Crystal & Space group & System & Method & Remark & Result \\
\hline
lithium barium orthosilicate (Li2BaSiO4) & I-42m & - & SevenNet-l3i5 (machine-learned potential) & - & elastic stiffness c44 29.13 GPa; Poisson's ratio (Voigt–Reuss–Hill average) 0.309; longitudinal wave velocity of the polycrystalline aggregate 5.612 km s⁻¹; polycrystalline shear wave velocity 2.951 km s⁻¹; Debye characteristic temperature from elastic data 419.8 K \\
Al3BN2P2 & P-4m2 & - & DFT (r2SCAN) & doubtful & electron effective mass 0.37 m₀ \\
VIr2Rh & P4/mmm & (110)-plane biaxial strain: +2%, cell clamped out of plane & PET-OMAD-S (machine-learned potential) & - & strain energy per atom 24.14 meV atom⁻¹; average in-plane stress (tensile positive) 13.69 GPa \\
BaSrAuGa & R3m & - & PET-MAD-S 1.6 (machine-learned potential) & - & average volume per atom 37.8 Å³ per atom \\